Crystal & Case & Method & Remark & d(Si–Sb) at the TS (bond formed) [Å] & R(Si-Si) in the transition-state geometry, new bond [Å] & d(Si–Si) at the TS (bond cleaved) [Å] & Lower limit of the transition-state imaginary frequency [cm^-1] \\
\hline
otherwise H-passivated Si(001)-2×1 surface & reaction Si2H6(g) → SiH3* + SiH3* (dissociative adsorption; SiH3 goes to the Sb atom and SiH3 to the Si atom) at the two atoms of one dimer (bare Si and bare Sb), 2.36 nm² surface cell & r2SCAN+rVV10 & other bonds change too; the surface rearranged as it relaxed & 4.20 & 2.34 & 2.50 & 167 \\